Au_3 supported on non-terminated Si(100) with a p(2×2) buckled-dimer structure by r2SCAN+rVV10 (remark: this method missed its lab check; reactions weren't searched for, so a lower one may exist) -> energy of the configuration with broken surface bonds relative to the lowest-energy intact one -0.07 eV